First-principles data

When a Cl atom (in Cl3Hf; bonded to Hf; one of 3 alike) of the adsorbed product of the step N-H* + HfCl4 → N-HfCl3* + HCl on Si(100)-(2×1), with one NH2 and one H on each dimer, and every NH2 on the same side of the row (coverage 0.85 per nm²) is calculated with PBEsol ΔSCF on r2SCAN+rVV10 geometries (remark: its lab check passed, but had no case like this; the product may have lower forms), the core-level Cl 2p3/2 binding energy (from the vacuum level of the adsorbate-free surface, calibrated to one measured line) is 202.60 eV.
We ran HSE06 ΔSCF on r2SCAN+rVV10 geometries on a Cl atom (bonded to Si of the surface) of reacted SiCl4 (split into Cl3Si (on O) and Cl (on Si)) on dried amorphous SiO2, with strained, exposed Si and 1.4 free OH per nm² (coverage 0.69 per nm²) (remark: its lab check passed, but had no case like this; one small patch, and a learned potential made the glass; the surface is metastable, as it has a lower form; other products may be lower) and found that its core-level Cl 2p3/2 binding energy (from the vacuum level of the adsorbate-free surface, calibrated to one measured line) is 205.99 eV.
When a Cl atom (bonded to Al, and to Ru of the surface; one of 2 alike) of intact adsorbed AlCl3 on pristine ruthenium (0001) substrate (coverage 0.99 per nm²) is calculated with r2SCAN ΔSCF on r2SCAN+rVV10 geometries (remark: its lab check passed, but had no case like this; at best metastable, as a reacted form is lower), the core-level Cl 2p3/2 binding energy (from the Fermi level, calibrated to one measured line) is 198.63 eV.
When a Cl atom (in Cl2Si; bonded to Si) of reacted SiHCl3 (split into Cl2Si (on Ir), H (on Ir) and Cl (on Ir)) on pristine iridium (111) substrate (coverage 0.98 per nm²) is calculated with PBEsol ΔSCF on r2SCAN+rVV10 geometries (remark: its lab check passed, but had no case like this; other products may be lower), the core-level Cl 2p3/2 binding energy (from the Fermi level, calibrated to one measured line) is 199.08 eV.
When a Cl atom (in Cl3Ti; bonded to Ti; accepting an H bond from O; Cl-Ti 2.27 Å; one of 2 alike) of the adsorbed product of the step O-H* + TiCl4 → O-TiCl3* + HCl on hydroxylated α-Al2O3(0001), with 15.3 bridging OH per nm² (coverage 0.73 per nm²) is calculated with PBEsol ΔSCF on r2SCAN+rVV10 geometries (remark: its lab check passed, but had no case like this; the product may have lower forms), the core-level Cl 2p3/2 binding energy (from the vacuum level of the adsorbate-free surface, calibrated to one measured line) is 202.63 eV.
When a Cl atom (bonded to Ga, and to In of the surface) of intact adsorbed GaCl3 on pristine am-InGaZnO4 surface (coverage 0.86 per nm²) is calculated with PBEsol ΔSCF on r2SCAN+rVV10 geometries (remark: its lab check passed, but had no case like this; one small patch, and a learned potential made the glass; partly dissociated, with a bond stretched by over 18%), the core-level Cl 2p3/2 binding energy (from the vacuum level of the adsorbate-free surface, calibrated to one measured line) is 204.65 eV.
We ran RPBE ΔSCF on r2SCAN+rVV10 geometries on a Cl atom (in Cl3Ti; bonded to Ti) of the adsorbed product of the step TiCl4 → TiCl3* + Cl* on O(2×1)/Mo(110) with threefold-hollow adsorption at θ_O = 0.5 (coverage 0.89 per nm²) (remark: its lab check passed, but had no case like this; the product may have lower forms) and found that its core-level Cl 2p3/2 binding energy (from the Fermi level, calibrated to one measured line) is 198.38 eV.
We ran r2SCAN ΔSCF on r2SCAN+rVV10 geometries on a Cl atom (bonded to Ti of the surface) of the adsorbed product of the step MoO2Cl2 → MoO2Cl* + Cl* on bare TiN(100) (coverage 0.86 per nm²) (remark: its lab check passed, but had no case like this; the product may have lower forms) and found that its core-level Cl 2p3/2 binding energy (from the Fermi level, calibrated to one measured line) is 198.03 eV.
We ran HSE06 ΔSCF on r2SCAN+rVV10 geometries on a Cl atom (in Cl3Si; bonded to Si) of the adsorbed product of the step O-H* + SiCl4 → O-SiCl3* + HCl on hydroxyl-covered monoclinic HfO2(-111) with OH densities of 2.3 nm⁻² (terminal) and 2.3 nm⁻² (bridging) (coverage 0.76 per nm²) (remark: its lab check passed, but had no case like this; the product may have lower forms) and found that its core-level Cl 2p3/2 binding energy (from the vacuum level of the adsorbate-free surface, calibrated to one measured line) is 203.45 eV.
When a Cl atom (bonded to Ni and 2 Al of the surface) of reacted SiH3Cl (split into SiH3 (on Ni) and Cl (on Al and Ni)) on clean (110)-oriented NiAl surface (coverage 1.08 per nm²) is calculated with RPBE ΔSCF on r2SCAN+rVV10 geometries (remark: its lab check passed, but had no case like this; other products may be lower), the core-level Cl 2p3/2 binding energy (from the Fermi level, calibrated to one measured line) is 198.77 eV.
When a Cl atom (bonded to Hf; accepting an H bond from N; one of 3 alike) of intact adsorbed HfCl4 on β-Si3N4(0001) (6.0 NH2/nm², 6.0 NH/nm²) (coverage 0.67 per nm²) is calculated with HSE06 ΔSCF on r2SCAN+rVV10 geometries (remark: its lab check passed, but had no case like this), the core-level Cl 2p3/2 binding energy (from the vacuum level of the adsorbate-free surface, calibrated to one measured line) is 203.50 eV.
When a Cl atom (bonded to Mo) of intact adsorbed MoO2Cl2 on pristine rhodium (111) substrate (coverage 1.01 per nm²) is calculated with PBEsol ΔSCF on r2SCAN+rVV10 geometries (remark: its lab check passed, but had no case like this; at best metastable, as a reacted form is lower; a charge-transfer final state, so the main line may lie higher), the core-level Cl 2p3/2 binding energy (from the Fermi level, calibrated to one measured line) is 197.70 eV.
We ran RPBE ΔSCF on r2SCAN+rVV10 geometries on a Cl atom (bonded to 3 Cu of the surface; one of 2 alike) of reacted InCl3 (split into ClIn (on Cu) and 2 × Cl (on Cu)) on bare Cu(111) (coverage 1.14 per nm²) (remark: its lab check passed, but had no case like this; other products may be lower) and found that its core-level Cl 2p3/2 binding energy (from the Fermi level, calibrated to one measured line) is 198.33 eV.
We ran RPBE ΔSCF on r2SCAN+rVV10 geometries on a Cl atom (bonded to Si of the surface) of reacted TaCl5 (split into Cl3Ta (on Co and Si), Cl (on Si) and Cl (on Co and Si)) on pristine CoSi2(111) terminated by a complete Si–Co–Si triple layer (coverage 0.91 per nm²) (remark: its lab check passed, but had no case like this; other products may be lower) and found that its core-level Cl 2p3/2 binding energy (from the Fermi level, calibrated to one measured line) is 198.39 eV.
We ran r2SCAN ΔSCF on r2SCAN+rVV10 geometries on a Cl atom (bonded to Nb, and to Ru of the surface; one of 4 alike) of intact adsorbed NbCl5 on clean (110)-oriented RuAl surface (coverage 1.00 per nm²) (remark: its lab check passed, but had no case like this; at best metastable, as a reacted form is lower) and found that its core-level Cl 2p3/2 binding energy (from the Fermi level, calibrated to one measured line) is 198.54 eV.
We ran HSE06 ΔSCF on r2SCAN+rVV10 geometries on a Cl atom (in Cl4Si2; bonded to Si, and to Zr of the surface) of reacted Si2Cl6 (split into Cl4Si2 (on O and Zr) and 2 × Cl (on Zr)) on bare, unpassivated (-111) surface of the monoclinic polymorph of ZrO2 (coverage 0.75 per nm²) (remark: its lab check passed, but had no case like this; other products may be lower) and found that its core-level Cl 2p3/2 binding energy (from the vacuum level of the adsorbate-free surface, calibrated to one measured line) is 205.64 eV.